{"compound": "Ni3RuPt2", "space_group": "C2/m", "method": "r2SCAN", "formation energy per atom [eV/atom]": 0.0}